Computed values

CdMg$_2$OTe$_2$ (C222, orthorhombic) / r2SCAN / energy of formation -1.01 eV/atom
Cd6SeTe5 (R3) / vdW-DF3-opt2 / energy of formation -0.43 eV/atom
Ba$_3$Mn$_2$O$_8$ (R$\bar{3}$m, rhombohedral) / MS0 / energy of formation -2.58 eV/atom
LaCuSb (P$\bar{6}$m2, hexagonal) / BEEF-vdW / energy of formation -0.76 eV/atom